First-principles data

Compound; System; Theory; Remark; Result
a-In–Ga–Zn–O with cation ratio In:Ga:Zn = 1:1:2; "Zn atom (neighbours O at 1.91, 1.98 and 2.05 Å; nearest metal In at 3.00 Å; 2.16 Å from the defect) at an O vacancy holding one H (charge 0; as H on metal; the missing O was bonded to 1 In and 2 Zn; nearest metals In at 1.6 Å, Zn at 2.2 Å, Zn at 2.4 Å, Zn at 3.1 Å and Ga at 3.4 Å)"; r2SCAN; "a learned potential made the glass; it may ionize in a larger cell; this form is never the stable one in HSE06"; "l = 0 component of the spin population in the atom's PAW augmentation sphere 0.020 electrons; p contribution to the atom's net spin in its projector augmented-wave (PAW) sphere 0.020 electrons; d-projected spin population within the atomic PAW sphere 0.011 electrons"
amorphous Ga-Zn oxide (Ga:Zn = 5:1); "O atom (neighbours Ga at 1.83 Å (which has 4 O), Ga at 1.89 Å (3 O), Ga at 1.94 Å (5 O); 2.97 Å from the defect) at an O vacancy (charge +1; the missing O was bonded to 3 Ga; nearest metals Ga at 1.8 Å, Ga at 1.9 Å, Ga at 2.5 Å, Zn at 3.1 Å and Ga at 3.4 Å)"; LAK on r2SCAN geometries; "a learned potential made the glass; this form is never the stable one in HSE06"; "l = 0 component of the spin population in the atom's PAW augmentation sphere 0.008 electrons; p contribution to the atom's net spin in its projector augmented-wave (PAW) sphere 0.052 electrons"
amorphous Ga-Zn oxide (Ga:Zn = 2:1); "Ga atom (neighbours O at 1.77, 1.83 and 1.83 Å; H at 1.73 Å; nearest metal Zn at 2.73 Å; 1.73 Å from the defect) at an O vacancy holding two H (charge +1; as two H on metals; the missing O was bonded to 2 Ga and 1 Zn; nearest metals Zn at 1.8 Å, Ga at 1.9 Å, Ga at 2.2 Å, Ga at 3.0 Å and Ga at 3.3 Å)"; LAK on r2SCAN geometries; "a learned potential made the glass; the structure isn't a minimum in HSE06; this form is never the stable one in HSE06"; "l = 0 component of the spin population in the atom's PAW augmentation sphere -0.002 electrons; p contribution to the atom's net spin in its projector augmented-wave (PAW) sphere 0.021 electrons; d-projected spin population within the atomic PAW sphere 0.021 electrons"
amorphous In-Ga oxide (In:Ga = 1:1); "In atom (neighbours O at 2.07, 2.10, 2.13, 2.19, 2.20 and 2.30 Å; nearest metal In at 3.17 Å; 2.67 Å from the defect) at interstitial H (charge 0; as H on metal; nearest metals Ga at 1.9 Å, Ga at 2.5 Å, In at 2.7 Å, Ga at 2.7 Å and In at 2.7 Å)"; LAK on r2SCAN geometries; "a learned potential made the glass; this form is never the stable one in HSE06"; "l = 0 component of the spin population in the atom's PAW augmentation sphere -0.002 electrons; p contribution to the atom's net spin in its projector augmented-wave (PAW) sphere -0.002 electrons; d-projected spin population within the atomic PAW sphere 0.000 electrons"
amorphous Ga-Zn oxide (Ga:Zn = 1:5); "Zn atom (neighbours O at 1.96, 1.99, 2.00 and 2.02 Å; nearest metal Ga at 2.94 Å; 4.1 Å from the defect) at interstitial H (charge 0; as H on metal; nearest metals Zn at 1.7 Å, Zn at 1.7 Å, Zn at 2.4 Å, Ga at 3.0 Å and Ga at 3.3 Å)"; r2SCAN; "a learned potential made the glass; this form is never the stable one in HSE06"; "l = 0 component of the spin population in the atom's PAW augmentation sphere -0.002 electrons; p contribution to the atom's net spin in its projector augmented-wave (PAW) sphere 0.001 electrons; d-projected spin population within the atomic PAW sphere 0.007 electrons"
amorphous In-Zn-O with In:Zn = 1:1; "Zn atom (neighbours O at 2.03, 2.05, 2.06 and 2.08 Å; H at 1.82 Å; nearest metal Zn at 2.97 Å; 1.82 Å from the defect) at interstitial H (charge 0; as H on metal; nearest metals Zn at 1.8 Å, Zn at 1.8 Å, Zn at 2.9 Å, Zn at 3.1 Å and In at 3.6 Å)"; LAK on r2SCAN geometries; "a learned potential made the glass; this form is never the stable one in HSE06"; "l = 0 component of the spin population in the atom's PAW augmentation sphere -0.009 electrons; p contribution to the atom's net spin in its projector augmented-wave (PAW) sphere 0.005 electrons; d-projected spin population within the atomic PAW sphere 0.055 electrons"
amorphous In-Ga-O with In:Ga = 1:5; "O atom (neighbours Ga at 1.89 Å (which has 3 O), Ga at 1.91 Å (5 O), In at 2.04 Å (6 O); 3.63 Å from the defect) at an O vacancy holding one H (charge 0; as H on metal; the missing O was bonded to 3 Ga; nearest metals Ga at 1.9 Å, Ga at 1.9 Å, Ga at 2.0 Å, Ga at 3.1 Å and Ga at 3.6 Å)"; r2SCAN; "a learned potential made the glass; this form is never the stable one in HSE06"; "l = 0 component of the spin population in the atom's PAW augmentation sphere 0.007 electrons; p contribution to the atom's net spin in its projector augmented-wave (PAW) sphere 0.050 electrons"
InGaZnO₄ (amorphous, low density, 5.24 g/cm³); "In atom (neighbours O at 2.08, 2.14, 2.26 and 2.31 Å; nearest metal Zn at 3.21 Å; 1.8 Å from the defect) with the most spin in its sphere at an O vacancy (charge +1; the missing O was bonded to 1 In, 1 Ga and 1 Zn; nearest metals In at 1.8 Å, Zn at 2.1 Å, Ga at 2.8 Å, In at 3.0 Å and Ga at 3.3 Å)"; r2SCAN; "a learned potential made the glass; this form is never the stable one in HSE06"; "l = 0 component of the spin population in the atom's PAW augmentation sphere 0.156 electrons; p contribution to the atom's net spin in its projector augmented-wave (PAW) sphere 0.088 electrons; d-projected spin population within the atomic PAW sphere 0.002 electrons"
amorphous In-Ga-Zn oxide (In:Ga:Zn = 1:3:2); "Zn atom (neighbours O at 1.90, 1.91, 2.05 and 2.11 Å; nearest metal Ga at 2.69 Å; 1.44 Å from the defect) at an O vacancy (charge +1; the missing O was bonded to 2 Ga and 2 Zn; nearest metals Zn at 1.4 Å, Ga at 1.8 Å, Zn at 2.3 Å, Ga at 2.3 Å and Ga at 3.4 Å)"; LAK on r2SCAN geometries; "a learned potential made the glass; this form is never the stable one in HSE06"; "l = 0 component of the spin population in the atom's PAW augmentation sphere 0.012 electrons; p contribution to the atom's net spin in its projector augmented-wave (PAW) sphere 0.024 electrons; d-projected spin population within the atomic PAW sphere 0.028 electrons"
a-In–Ga–Zn–O with cation ratio In:Ga:Zn = 1:2:1; "Zn atom (neighbours O at 1.95, 1.98, 2.01 and 2.04 Å; nearest metal Ga at 3.01 Å; 3.17 Å from the defect) at interstitial H (charge 0; as H on metal; nearest metals Zn at 1.6 Å, Ga at 2.6 Å, Zn at 3.2 Å, Ga at 3.4 Å and In at 3.4 Å)"; r2SCAN; "a learned potential made the glass; the structure isn't a minimum in HSE06; this form is never the stable one in HSE06"; "l = 0 component of the spin population in the atom's PAW augmentation sphere -0.002 electrons; p contribution to the atom's net spin in its projector augmented-wave (PAW) sphere -0.001 electrons; d-projected spin population within the atomic PAW sphere 0.003 electrons"
amorphous In-Zn oxide (In:Zn = 1:3); "Zn atom (neighbours O at 2.06, 2.06, 2.07, 2.11 and 2.12 Å; H at 2.13 Å; nearest metal Zn at 2.77 Å; 2.13 Å from the defect) at interstitial H (charge 0; as H on metal; nearest metals Zn at 1.7 Å, Zn at 2.1 Å, Zn at 2.8 Å, Zn at 3.0 Å and Zn at 3.1 Å)"; HSE06 on r2SCAN geometries; "a learned potential made the glass; the structure isn't a minimum in HSE06; this form is never the stable one in HSE06"; "l = 0 component of the spin population in the atom's PAW augmentation sphere -0.005 electrons; p contribution to the atom's net spin in its projector augmented-wave (PAW) sphere -0.002 electrons; d-projected spin population within the atomic PAW sphere 0.012 electrons"
amorphous In-Ga oxide (In:Ga = 1:2); "In atom (neighbours O at 2.08, 2.13, 2.17, 2.18, 2.25 and 2.36 Å; nearest metal Ga at 2.98 Å; 6.02 Å from the defect) at an O vacancy holding one H (charge 0; as H on metal; the missing O was bonded to 2 In and 1 Ga; nearest metals Ga at 1.6 Å, In at 2.2 Å, In at 2.7 Å, Ga at 3.1 Å and Ga at 3.4 Å)"; r2SCAN; "a learned potential made the glass; this form is never the stable one in HSE06"; "l = 0 component of the spin population in the atom's PAW augmentation sphere 0.009 electrons; p contribution to the atom's net spin in its projector augmented-wave (PAW) sphere 0.005 electrons; d-projected spin population within the atomic PAW sphere 0.002 electrons"
amorphous Ga-Zn-O with Ga:Zn = 1:1; "O atom (neighbours Ga at 1.88 Å (which has 3 O), Ga at 1.91 Å (4 O), Zn at 2.11 Å (4 O); 2.83 Å from the defect) at an O vacancy holding one H (charge 0; as H on metal; the missing O was bonded to 1 Ga and 3 Zn; nearest metals Zn at 2.0 Å, Zn at 2.0 Å, Ga at 2.0 Å, Zn at 2.1 Å and Zn at 3.6 Å)"; LAK on r2SCAN geometries; "a learned potential made the glass; this form is never the stable one in HSE06"; "l = 0 component of the spin population in the atom's PAW augmentation sphere 0.011 electrons; p contribution to the atom's net spin in its projector augmented-wave (PAW) sphere 0.090 electrons"
a-In–Ga–Zn–O with cation ratio In:Ga:Zn = 1:3:6; "Zn atom (neighbours O at 1.94, 1.94 and 1.97 Å; nearest metal Ga at 2.62 Å; 5.56 Å from the defect) at an O vacancy holding one H (charge 0; as H on metal; the missing O was bonded to 2 Ga and 2 Zn; nearest metals Zn at 1.8 Å, Zn at 2.2 Å, Ga at 2.7 Å, Ga at 3.1 Å and Ga at 3.4 Å)"; r2SCAN; "a learned potential made the glass; this form is never the stable one in HSE06"; "l = 0 component of the spin population in the atom's PAW augmentation sphere 0.027 electrons; p contribution to the atom's net spin in its projector augmented-wave (PAW) sphere 0.029 electrons; d-projected spin population within the atomic PAW sphere 0.026 electrons"
amorphous Ga2O3; "Ga atom (neighbours O at 1.84, 1.87 and 1.90 Å; nearest metal Ga at 3.07 Å; 1.71 Å from the defect) with the most spin in its sphere at an O vacancy holding one H (charge 0; as H on metal; the missing O was bonded to 3 Ga; nearest metals Ga at 1.7 Å, Ga at 1.9 Å, Ga at 2.5 Å, Ga at 3.3 Å and Ga at 3.3 Å)"; HSE06 on r2SCAN geometries; "a learned potential made the glass; this form is never the stable one in HSE06"; "l = 0 component of the spin population in the atom's PAW augmentation sphere 0.205 electrons; p contribution to the atom's net spin in its projector augmented-wave (PAW) sphere 0.143 electrons; d-projected spin population within the atomic PAW sphere 0.000 electrons"
amorphous In-Ga-Zn oxide (In:Ga:Zn = 3:1:2); "In atom (neighbours O at 2.16, 2.18, 2.19, 2.21, 2.29 and 2.36 Å; nearest metal In at 3.32 Å; 5.32 Å from the defect) at an O vacancy (charge +1; the missing O was bonded to 1 In and 2 Zn; nearest metals In at 2.0 Å, Zn at 2.1 Å, Zn at 2.2 Å, In at 3.3 Å and Ga at 3.5 Å)"; LAK on r2SCAN geometries; "a learned potential made the glass; this form is never the stable one in HSE06"; "l = 0 component of the spin population in the atom's PAW augmentation sphere 0.001 electrons; p contribution to the atom's net spin in its projector augmented-wave (PAW) sphere 0.000 electrons; d-projected spin population within the atomic PAW sphere 0.000 electrons"
amorphous In-Zn oxide (In:Zn = 5:1); "In atom (neighbours O at 2.08, 2.12, 2.19, 2.19, 2.22 and 2.29 Å; nearest metal In at 3.01 Å; 4.08 Å from the defect) at interstitial H (charge 0; as H on metal; nearest metals In at 2.0 Å, In at 2.1 Å, Zn at 3.1 Å, In at 3.2 Å and In at 3.5 Å)"; HSE06 on r2SCAN geometries; "a learned potential made the glass; the structure isn't a minimum in HSE06; this form is never the stable one in HSE06"; "l = 0 component of the spin population in the atom's PAW augmentation sphere -0.002 electrons; p contribution to the atom's net spin in its projector augmented-wave (PAW) sphere 0.001 electrons; d-projected spin population within the atomic PAW sphere 0.005 electrons"
a-In–Ga–Zn–O with cation ratio In:Ga:Zn = 2:1:3; "In atom (neighbours O at 2.09, 2.13, 2.20, 2.23, 2.25 and 2.38 Å; nearest metal Zn at 2.89 Å; 3.42 Å from the defect) at an O vacancy (charge +1; the missing O was bonded to 2 In and 2 Zn; nearest metals Zn at 2.0 Å, In at 2.1 Å, In at 2.4 Å, Zn at 2.8 Å and In at 3.4 Å)"; r2SCAN; "a learned potential made the glass; it may ionize in a larger cell; this form is never the stable one in HSE06"; "l = 0 component of the spin population in the atom's PAW augmentation sphere 0.004 electrons; p contribution to the atom's net spin in its projector augmented-wave (PAW) sphere 0.001 electrons; d-projected spin population within the atomic PAW sphere 0.000 electrons"
a-In–Ga–Zn–O with cation ratio In:Ga:Zn = 1:4:1; "In atom (neighbours O at 2.09, 2.11, 2.13, 2.17 and 2.22 Å; nearest metal Ga at 3.08 Å; 2.53 Å from the defect) at an O vacancy (charge +1; the missing O was bonded to 1 In and 3 Ga; nearest metals Ga at 1.8 Å, Ga at 2.1 Å, Ga at 2.5 Å, In at 2.5 Å and Ga at 3.2 Å)"; LAK on r2SCAN geometries; "a learned potential made the glass; this form is never the stable one in HSE06"; "l = 0 component of the spin population in the atom's PAW augmentation sphere 0.000 electrons; p contribution to the atom's net spin in its projector augmented-wave (PAW) sphere -0.001 electrons; d-projected spin population within the atomic PAW sphere 0.000 electrons"